Formula  Symmetry  System  Functional  Remark  Result
Ta (tantalum)  #229  Ti_Ta at a ⟨100⟩-type edge dislocation, Burgers vector b = ⟨100⟩, ξ = ⟨011⟩, glide on (011), linear defect density of 1 per 9.3 Å  PBEsol  the same calculation in r2SCAN missed its lab check  binding energy to the dislocation (positive = attractive) 0.62 eV
GaN  P63mc  Y on Ga's site at the perfect basal screw dislocation, Burgers vector 1/3⟨11-20⟩, line along ⟨11-20⟩, core structure: shuffle set, in the middle of a six-membered ring, one defect per 12.7 Å of line  r2SCAN  this method missed its lab check in Si  binding energy to the dislocation in charge state 0 (positive = attractive) 1.73 eV
Si (silicon)  #227  Mg replacing Si at a full screw dislocation, Burgers vector 1/2⟨110⟩, line along ⟨110⟩, core structure: glide set, reconstructed with a double period, one defect per 15.4 Å of line  HSE06 on r²SCAN geometries  the same calculation in r2SCAN missed its lab check  Eb to the dislocation (Eb > 0 attractive), EF at midgap, q_core = 0, q_bulk = -1 1.38 eV; binding energy to the dislocation in charge state 0 (positive = attractive) 1.51 eV; binding energy to the dislocation in charge state -1 (positive = attractive) 1.17 eV
Ge (germanium)  #227  C dopant on the Ge lattice site at the Shockley partial with 90° between its line and Burgers vector, Burgers vector 1/6⟨112⟩, line along ⟨110⟩, glide plane (111), core structure: glide set, with the single-period reconstruction, one defect per 16.1 Å of line  HSE06 on r²SCAN geometries  the same calculation in r2SCAN missed its lab check in Si; an electronic state is unsure  binding energy to the dislocation in charge state 0 (positive = attractive) 0.87 eV
SiC (silicon carbide)  #186  substitutional Fe on the Si site at the C core of the basal 30° Shockley partial dislocation, 4H polytype, Burgers vector 1/3⟨1-100⟩, line along ⟨11-20⟩, glide plane (0001), core structure: glide set, with its core atoms paired along the line, one defect per 12.3 Å of line  r2SCAN  this method missed its lab check in Si; an electronic state is unsure  Eb to the dislocation (Eb > 0 attractive), EF − E_VBM = 0.44 eV 1.21 eV; Eb to the dislocation (Eb > 0 attractive), EF − E_VBM = 1.85 eV 0.93 eV
InP (indium phosphide)  #216  substitutional Ge on the P site at the P-core 90° Shockley partial, Burgers vector 1/6⟨112⟩, line along ⟨110⟩, glide plane (111), core structure: glide set, with the double-period reconstruction, one defect per 16.7 Å of line  HSE06 on r²SCAN geometries  the same calculation in r2SCAN missed its lab check in Si; includes the potential of a charged line, which depends on the cell  Eb to the dislocation (Eb > 0 attractive), EF − E_VBM = 0.55 eV 1.05 eV; Eb to the dislocation (Eb > 0 attractive), EF − E_VBM = 1.35 eV 1.05 eV
GaAs (gallium arsenide)  #216  O_i at the As-terminated core of the Lomer dislocation, Burgers vector 1/2⟨110⟩, line along ⟨110⟩, glide plane (001), core structure: 5/7 ring, one defect per 16.0 Å of line  r2SCAN  this method missed its lab check in Si; may be much too strong, as the cell's other dislocations add to the shear; the clean dislocation would itself be charged; includes the potential of a charged line, which depends on the cell; the crystal between the cell's cores is strongly sheared  E_bind to the dislocation, positive when bound, EF at 47% of Eg from the valence band maximum, q_core = -2 and q_bulk = 0 1.73 eV
Pt (platinum)  #225  substitutional V on the Pt site at the 1/2⟨110⟩ 60° dislocation, b = 1/2⟨110⟩, line direction ⟨110⟩, slip plane (111), defect spacing of 8.3 Å along the line  PBEsol  the same calculation in r2SCAN missed its lab check in other metals; only the best place tried, as it's hardly bound or is repelled  binding energy to the dislocation (positive = attractive) 0.01 eV